Calculated properties

PBEsol predicts that HgZn3S4 [Pm] (at 3 GPa) (remark: doubtful) has a ⟨ε$_∞$⟩ of 6.828 and a static refractive index n(0) averaged over directions of 2.613.
PBE+D2 predicts that 3R-molybdenum disulfide [R3m, No. 160] (-1% (0001) biaxial strain) has a ⟨ε$_∞$⟩ of 12.92. Experiment gives unstrained MoS2 (2H, P63/mmc) an electronic permittivity of 15.2 (in the basal plane, infrared reflectivity).
PBEsol gives sodium calcium bismuth selenide (Na$_3$CaBiSe$_4$) [P$\bar{4}$3m, No. 215] a ⟨ε$_∞$⟩ of 5.593, a static refractive index n(0) averaged over directions of 2.365 and an extraordinary minus ordinary refractive index of 0.000.
PBEsol predicts that Cd$_2$ZnS$_2$Se [Imm2, No. 44] (-2.4% [010] uniaxial strain) (remark: doubtful) has a ⟨ε$_∞$⟩ of 6.797 and a static refractive index n(0) averaged over directions of 2.607.
PBEsol predicts that ZnCd$_3$S$_2$Se$_2$ [P3m1, No. 156] (remark: doubtful) has a ⟨ε$_∞$⟩ of 7.078 and a static refractive index n(0) averaged over directions of 2.660.
PBEsol gives rock-salt CsBr [Fm-3m] a ⟨ε$_∞$⟩ of 2.657. Experiment gives CsBr (CsCl type, Pm-3m) an electronic permittivity of 2.8 (infrared reflectivity oscillator fit).
PBE predicts that wurtzite boron nitride (+1% [0001] uniaxial strain) has a ⟨ε$_∞$⟩ of 4.559. Experimentally, unstrained BN (cubic, F-43m) has an electronic permittivity of 4.5 (300 K).
PBE predicts that cesium oxide [R$\bar{3}$m, No. 166] (-3% (0001) biaxial strain) (remark: doubtful) has a ⟨ε$_∞$⟩ of 4.728.
PBE predicts that HfSiC2 [P3m1] (-1.5% biaxial strain in the (11-20) plane, other dimensions held) (remark: doubtful) has a ⟨ε$_∞$⟩ of 13.67 and a static refractive index n(0) averaged over directions of 3.697.
PBE+D3(BJ) predicts that t-selenium (+3% [11$\bar{2}$0] uniaxial strain) (remark: doubtful) has a ⟨ε$_∞$⟩ of 19.65 and a static refractive index n(0) averaged over directions of 4.433. Experimentally, unstrained Se (P3121) has an electronic permittivity of 6.6 (in the basal plane, crystalline, infrared) and a refractive index of 3 (at 589 nm, in the basal plane, 298 K).
PBE+D3(BJ) gives hafnium platinum sulfide (HfPtS$_4$) [P2/m, No. 10] (-2.4% (100) biaxial strain) (remark: doubtful) a ⟨ε$_∞$⟩ of 13.00 and a static refractive index n(0) averaged over directions of 3.606.
PBEsol predicts that cesium silver indium chloride double perovskite (-2% [111] uniaxial strain) (remark: doubtful) has a ⟨ε$_∞$⟩ of 4.009 and a static refractive index n(0) averaged over directions of 2.002.
PBE predicts that GaAs [P63mc] (on the lattice of GaP) (remark: doubtful) has a ⟨ε$_∞$⟩ of 11.73. In the lab, unstrained GaAs (F-43m) shows an electronic permittivity of 10.9 (300 K).
r²SCAN predicts that gallium aluminum nitride (Ga$_5$AlN$_6$) [P3m1, No. 156] has a ⟨ε$_∞$⟩ of 5.316 and a static refractive index n(0) averaged over directions of 2.306.
PBEsol gives indium aluminum phosphide (In$_2$AlP$_3$) [P3m1, No. 156] (remark: doubtful) a ⟨ε$_∞$⟩ of 10.06 and a static refractive index n(0) averaged over directions of 3.172.
PBEsol predicts that K2NaGaAs2 [Ibam] (-3% biaxial strain in the (001) plane) (remark: doubtful) has a ⟨ε$_∞$⟩ of 7.707 and a static refractive index n(0) averaged over directions of 2.776.
PBE gives thallium arsenic selenide [R3m, No. 160] (remark: doubtful) a ⟨ε$_∞$⟩ of 10.39 and a static refractive index n(0) averaged over directions of 3.224. In experiments on Tl3AsSe3 (R3m), the refractive index is 3.15 (single crystal, at 3390 nm, light polarisation listed as perpendicular, [100] acoustic wave).
PBEsol gives Cu2InGaO4 [P-3m1] (remark: doubtful) a ⟨ε$_∞$⟩ of 5.724 and a static refractive index n(0) averaged over directions of 2.392.
PBEsol gives potassium magnesium oxide (K$_2$MgO$_2$) [Immm, No. 71] (keeping the K$_2$PdO$_2$ lattice) (remark: doubtful) a ⟨ε$_∞$⟩ of 3.698 and a static refractive index n(0) averaged over directions of 1.923.
PBEsol predicts that BaCuTeF [P4/nmm, No. 129] (remark: doubtful) has a ⟨ε$_∞$⟩ of 7.275 and a static refractive index n(0) averaged over directions of 2.697.
PBE predicts that CsCl-type RbI [Pm-3m] has a ⟨ε$_∞$⟩ of 3.142. Measurements on RbI (Fm-3m) find an electronic permittivity of 2.59.
r²SCAN+D3(BJ)-ATM gives magnesium zinc oxide (MgZnO$_2$) [Pmc2$_1$, No. 26] (+3% [100] uniaxial strain) a ⟨ε$_∞$⟩ of 3.409 and a static refractive index n(0) averaged over directions of 1.846.
PBE+D3(BJ) gives HfSnSSe$_3$ [P3m1, No. 156] (remark: doubtful) a ⟨ε$_∞$⟩ of 10.42 and a static refractive index n(0) averaged over directions of 3.229.
PBE gives wurtzite aluminum nitride a ⟨ε$_∞$⟩ of 4.522, a static refractive index n(0) averaged over directions of 2.127 and an extraordinary minus ordinary refractive index of 0.051. Experimentally, AlN (P63mc) has an electronic permittivity of 4.6 and a refractive index of 2.2.
PBE gives Mg3HgO4 [Cmmm] (-2.25% biaxial strain in the (100) plane, other dimensions held) (remark: doubtful) a ⟨ε$_∞$⟩ of 4.577.
PBEsol predicts that indium yttrium oxide (InYO$_3$) [P3m1, No. 156] (keeping the LaYO$_3$ lattice) (remark: doubtful) has a ⟨ε$_∞$⟩ of 5.829 and a static refractive index n(0) averaged over directions of 2.414.
r²SCAN+D3(BJ) predicts that yttrium scandium indium nitride (YSc$_2$InN$_4$) [P2/m, No. 10] (remark: doubtful) has a ⟨ε$_∞$⟩ of 8.565.
r²SCAN predicts that AgBF4 [Cmcm] has a ⟨ε$_∞$⟩ of 2.095 and a static refractive index n(0) averaged over directions of 1.448.
PBE gives hawleyite (cadmium sulfide) (remark: doubtful) a ⟨ε$_∞$⟩ of 6.295 and a static refractive index n(0) averaged over directions of 2.509. Experiment gives it an electronic permittivity of 5.27 (zincblende) and a refractive index of 2.5 (hawleyite, at 589 nm).
LDA predicts that KMgSb [P4/nmm] (-4.5% biaxial strain in the (110) plane) (remark: doubtful) has a ⟨ε$_∞$⟩ of 7.772 and a static refractive index n(0) averaged over directions of 2.788.
LDA gives zinc-blende aluminum antimonide (+3% (001) biaxial strain) (remark: doubtful) a ⟨ε$_∞$⟩ of 12.39. Experimentally, unstrained AlSb (F-43m) has an electronic permittivity of 10.2 (optical dielectric constant).
LDA gives Na2PdC2 [P-3m1] (+2.4% biaxial strain in the (0001) plane) (remark: doubtful) a ⟨ε$_∞$⟩ of 8.142 and a static refractive index n(0) averaged over directions of 2.853.